gas-phase reaction TaF4(NEtMe) → TaF3(NEtMe) + F; a collision-limit estimate on ωB97M-V//PBE0-D3(BJ) (remark: not checked against measurements); log10 of an upper bound on the high-pressure rate constant in s⁻¹ at 200 °C: -47.2; log10 of an upper bound on the high-pressure rate constant in s⁻¹ at 300 °C: -36.0; log10 of an upper bound on the high-pressure rate constant in s⁻¹ at 400 °C: -28.1
DB_Si (Ge2Si back-bond configuration) near the Si0.75Ge0.25(001)/SiO2/HfO2 interface (Si0.75Ge0.25 at the in-plane lattice constant of Si), 0.6 Å into the Si0.75Ge0.25 from interface 4, the lower (001) face of Si0.75Ge0.25 against SiO2, total charge +1, reaction: Si-H + H in a bond of the channel → bare Si + H2; HISS + transition-state theory with a kT/h prefactor (remark: one path at one site in one model; an end point may not be fully relaxed; the path dips below its end; the same calculation in HSE06 missed its lab check); log10 k_−1 (k_−1 in s⁻¹, reverse step, ZPE-corrected) at 125 °C: 10.4; log10 k_−1 (k_−1 in s⁻¹, reverse step, ZPE-corrected) at 400 °C: 11.6